First-principles data

crystal; space group; system; theory; remark; result
BaAgZn2; R3m; (11-20) surface, 11.2 Å film; DFT (PBEsol); -; density of states within about 0.2 eV of the Fermi level 0.680 states/eV per atom
Ba3O2; I4_1md, tetragonal; (110) surface, d_slab = 10.9 Å; DFT (PBEsol); -; density of states within about 0.2 eV of the Fermi level 0.544 states/eV per atom
WMo2Si6; Fmmm, orthorhombic; (010) surface, d_slab = 7.8 Å; WC; -; density of states within about 0.2 eV of the Fermi level 0.571 states/eV per atom
Mg6RhAg; I4/mmm, tetragonal; (100) surface, d_slab = 4.6 Å; DFT (PBEsol); -; density of states within about 0.2 eV of the Fermi level 0.690 states/eV per atom
ZrNiGe; P4/nmm, tetragonal; (001) surface, d_slab = 12.8 Å; DFT (PBEsol); -; density of states within about 0.2 eV of the Fermi level 0.475 states/eV per atom
SrPtAuSn2; -; (100)-oriented film, about 9 Å thick, orientation given in the ordered crystal's axes, with germanium in place of the outermost tin; r2SCAN meta-GGA; doubtful; density of states within about 0.2 eV of the Fermi level 0.526 states/eV per atom
InSnSb; P3m1, trigonal; (11-20) surface, d_slab = 8.6 Å; r2SCAN+SOC; doubtful; density of states within about 0.2 eV of the Fermi level 0.284 states/eV per atom
Zr2MoAu; P4/mmm, tetragonal; -; r2SCAN meta-GGA; -; "density of states within about 0.2 eV of the Fermi level 0.751 states/eV per atom; mean Fermi velocity 4.120 10⁵ m/s"